CdGeP2 chalcopyrite was studied in M06-SX, where its calculated band gap equals 1.83 eV. Measurements on it find a band gap of 1.8 eV (0 K).
Cl (Cmce) was studied in PBEsol+D3(BJ), where its calculated band gap equals 2.11 eV.